Compound; Symmetry; Case; Functional; Remark; Result
amorphous Al2O3 film surface with an areal OH density of 7.2/nm²; -; methanesulfonic acid adsorbed, 1.11 nm² cell, gas at 10 Pa; transition-state theory on optB88-vdW//r²SCAN+rVV10; "not checked against measurements; one patch of a glass that a learned potential made; the slab has a lower form"; log10 of the equilibrium fractional coverage by the intact molecule, ignoring reactions (250 °C) -0.8
4H-silicon carbide; P63mc; substitutional oxygen impurity at the carbon site neighboring fluorine at an interstitial site, 4H polytype, charge 0, spin 1/2, on the quasi-cubic site of C, about Cs symmetry, nucleus: C with 4 Si at 1.84 to 1.89 Å, 1.84 Å from the atom with the most spin, mean of 2 alike; r²SCAN on HSE06 geometries; -; net spin on the atom (in its Voronoi cell) 0.021 electrons
bare W(110) slab; -; "reaction Hf(NMe2)4 → Hf(NMe2)3* + NMe2* (Hf(NMe2)4 = tetrakis(dimethylamido)hafnium) at a full inhibitor layer of methanethiol (bound by MeSH → CH3S* + ½ H2; 8.1 per nm²), less one molecule per cell,, 1.48 nm² cell, gas at 10 Pa"; transition-state theory on r²SCAN+rVV10; "not checked against measurements; a higher saddle may lie on the way; an unconfirmed saddle; the inhibitors move aside, over an unknown barrier; the reference layer relaxed to a lower form; with estimated vibrations"; "log10 of the prefactor of the reaction from the adsorbed state in s⁻¹ (250 °C) 8.2; log10 of the rate constant of the reaction from the adsorbed state in s⁻¹ (250 °C) -24.0"
gaseous Rh(O2CH)2; -; name: bis(formato)rhodium; binary-encounter-Bethe (BEB) theory on Hartree-Fock orbitals with an ωB97M-V threshold; "not checked against measurements; Hartree-Fock's electronic state may differ from DFT's"; "total electron-impact ionization cross section at 10 eV 0.0160 Å²; total electron-impact ionization cross section at 12 eV 0.0991 Å²; total electron-impact ionization cross section at 15 eV 0.759 Å²; total electron-impact ionization cross section at 20 eV 2.88 Å²; total electron-impact ionization cross section at 30 eV 6.94 Å²; total electron-impact ionization cross section at 50 eV 11.0 Å²"